Formula	Case	Method	Normal component of the W kinetic energy after 159.03 fs [eV]	Normal component of the W kinetic energy after 207.03 fs [eV]	Normal component of the W kinetic energy after 261.03 fs [eV]
clean W(110)	recoil ejection of W from the surface, recoil atom: outermost W, W–W bonds to surface: 10, direction: outward normal, recoil energy: 11.18 eV, cell area: 0.85 nm², temperature: 0 K, trajectories: 1	r2SCAN molecular dynamics	1.41	0.95	0.75